2H graphite (C), point defect Cl_C (site 2 of 2), doped with 2.78% chlorine
functional: r2SCAN+rVV10
remark: doubtful: the cells may differ in a second way, such as a distortion that only some of them made, so their differences needn't come from the stated change
lattice constant a: 2.470 Å
lattice constant c: 6.940 Å
mean distance from the doped site to its 3 nearest neighbours: 1.791 Å
change in volume per atom: 5.198 %

Nb₁₀Sn₇ (space group P3̄1m, no. 162)
functional: r²SCAN
lattice constant a: 8.256 Å
lattice constant c: 5.654 Å

Ba₂IrO₄ (space group I4/mmm, no. 139), point defect Si_O (next to 1 Ir), sublattice concentration 1/20
functional: PBEsol
density of states within about 0.4 eV of the Fermi level: 0.485 states/eV per atom

Ru5Al6 (space group C2/m)
functional: r²SCAN
density of states within about 0.4 eV of the Fermi level: 0.681 states/eV per atom

Ca₃ZnCd₃ (space group Imm2, no. 44)
functional: PBEsol
bulk modulus: 35 GPa

4H(a)-TaSe₂, point defect O_Se (site 3 of 4), doped with 12.5% oxygen
functional: OFR2
density of states within about 0.4 eV of the Fermi level: 0.648 states/eV per atom

SrHF (space group P4/nmm), (100) surface, 14.3 Å film
functional: PBEsol+D3
electron affinity: 1.07 eV

InSnSb(112̄0) surface (space group R3m, no. 160), t_film = 6.3 Å
functional: r²SCAN
density of states within about 0.2 eV of the Fermi level: 0.149 states/eV per atom

LaAu₂AgAl₂(112̄0) surface (space group P3̄m1, no. 164), t_film = 11.0 Å
functional: HISS
density of states within about 0.2 eV of the Fermi level: 0.391 states/eV per atom

Zn3GeSb4 (space group I-42m), neutral Ge-on-Zn antisite (site 1 of 2), 32-atom cell
functional: HSE06
density of states within about 0.4 eV of the Fermi level: 0.354 states/eV per atom

Y₁₆Sc₃Al₅O₃₆ (space group P1, no. 1)
functional: PBEsol
volume: 13.8 Å³ per atom

Ba8Te4PS15 (space group Cm)
functional: PBEsol+D3(BJ)
largest spin moment on one atom: 0.499 μB